Calculated properties

1. Pd3Sn in I4/mmm: r2SCAN lattice parameter a 4.098 angstrom, lattice constant c 7.623 angstrom, crystal density 11.36 g/cm^3, average nearest-neighbor distance 2.798 angstrom, shortest interatomic contact 2.798 angstrom
2. Pb2Mg2As2O8ClF in C2: LDA (remark: doubtful: it includes the strain energy of another functional's geometry) mixing enthalpy with respect to C2/c PbMgAsO4F and C2/c PbMgAsO4Cl 11.09 meV per atom
3. NbPt2Pd6 in C2/m, (001) facet, 11.8 Å film: SCAN+rVV10 (remark: doubtful: it includes the strain energy of another functional's geometry) surface energy γ 1.96 J m⁻²
4. ordered Cs0.5K0.5AlTe2 in C2: r2SCAN crystal density 3.817 g/cm^3, average nearest-neighbor distance 2.934 angstrom, lattice parameter a 8.384 angstrom, b 12.93 angstrom, lattice constant c 6.548 angstrom, β (conventional cell) 115.6 deg